DFT results

At the r2SCAN+U+rVV10 level, V₂O₅ (vanadium(V) oxide) (C2/m, monoclinic) shows a magnetic moment of 0.0 μB/atom.

At the r2SCAN level, a (010) slab of M-type gadolinium tantalate (C2/c, monoclinic) shows a valence band maximum below the vacuum level of 7.7 eV.

According to r2SCAN+rVV10, a (010) slab of Pb₃SnTe₄ (lead tin telluride) (Pmm2, orthorhombic) (remark: perhaps lowered by a distortion) has a surface energy σ of 0.4 J m⁻².

At the r2SCAN level, Li₂Mg₂Si₃Te₃Se₆ (P1, triclinic) shows a magnetic moment of 0.0 μB/atom.

According to r2SCAN, ZnP₂ (zinc diphosphide) (Pna2₁, orthorhombic) has a magnetic moment of 0.0 μB/atom.

According to the study of doping limits (r2SCAN, against HSE06's band edges), Au₂In₂SeF₆ (Fd-3m, cubic) has a p-type doping limit above the VBM of -0.04 eV and an n-type pinning energy below the CBM of 0.25 eV.

According to r2SCAN+rVV10, Mg₂SnO₄ (magnesium orthostannate) (R-3m, rhombohedral) (spin-paired calculation) has a ρ of 4.88 g cm⁻³ and an atomization energy per atom of 5.00 eV per atom. Measurements on Mg2SnO4 (Fd-3m) find a density of 4.74 g/cm³.

At the r2SCAN level, a neutral Tl vacancy in TlLaMo2O8 (I-4) shows a change in total supercell magnetisation on introducing a vacancy of 0.00 Bohr magnetons.

At the HISS level, Li₂C₂ (lithium carbide) (Immm, orthorhombic) shows a calculated electronic band gap at the HISS level of 5.15 eV and a calculated HISS minimum direct gap minus fundamental gap of 0.07 eV.

According to r2SCAN+rVV10, Hf₅Pt₂Cu₃In₃Sn₂ (R3m, rhombohedral) has a volume of 20 Å³ per atom.

At the HSE06 level, FeGaO3 (R-3) shows a formation energy from the elements of -1.8 eV per atom.

According to r2SCAN+rVV10, V₂Mo₂O₁₁ (vanadium molybdenum oxide) (P2₁/m, monoclinic) has a formation energy from the elements of -2.3 eV per atom.